Simulation summary

hydroxylated α-Al2O3(0001), with 15.3 bridging OH per nm², V atom (in C6H14O3V; bonded to 3 O, and to O of the surface) of the adsorbed product of the step O-H* + VO(OiPr)3 → O-VO(OiPr)2* + iPrOH, coverage 0.73 per nm² | PBEsol ΔSCF on r2SCAN+rVV10 geometries (remark: its lab check passed, but had no case like this; its calibration, in a metal, may not carry over; the product may have lower forms; less sure, as electrons probably drifted into a level that the hole pulls down; less sure for a transition metal in a compound) | V 2p3/2 BE (vs. E_vac of the adsorbate-free surface, one-point calibration to experiment) 520.71 eV